wurtzite CdS in P63mc, No. 186, Zn at an interstitial site by DD-RSH-CAM => nearest-neighbor Zn-S distance (charge state +2) 2.29 Å, nearest-neighbor Zn-S distance (charge state +1) 2.48 Å, nearest-neighbor Zn-S distance (charge state 0) 2.71 Å